Simulation summary

CoCuBe₂ intermetallic [I4/mmm, no. 139] by linear response in r2SCAN -> electron-phonon mass enhancement parameter λ at the r2SCAN level 0.26
Sc6TlPbC2 [Fm-3m] by linear response in r2SCAN -> electron-phonon mass enhancement parameter λ at the r2SCAN level 0.13